First-principles data

| compound | case | functional | remark | result |
|---|---|---|---|---|
| 3-layer WS2 slab with the stacking sequence AbA-BaB-AbA | sites lettered from the bottom, anions in capitals | HSE06 on r2SCAN+rVV10 geometries | not checked against measurements | mean electrostatic potential at layer 2's atoms minus layer 1's (from the bottom) 5.7 mV; mean electrostatic potential at layer 3's atoms minus layer 2's (from the bottom) -5.7 mV |
| 5-layer stack of BN in Ab Bc Ab Bc Ca stacking | sites lettered from the bottom, anions in capitals | r2SCAN+rVV10 | not checked against measurements | mean electrostatic potential at layer 2's atoms minus layer 1's (from the bottom) 139.0 mV; electron transfer upward from layer 1 to layer 2 -3.29 ×10¹² cm⁻²; mean electrostatic potential at layer 3's atoms minus layer 2's (from the bottom) -114.5 mV; electron transfer upward from layer 2 to layer 3 3.26 ×10¹² cm⁻²; mean electrostatic potential at layer 4's atoms minus layer 3's (from the bottom) 118.5 mV; electron transfer upward from layer 3 to layer 4 -3.24 ×10¹² cm⁻² |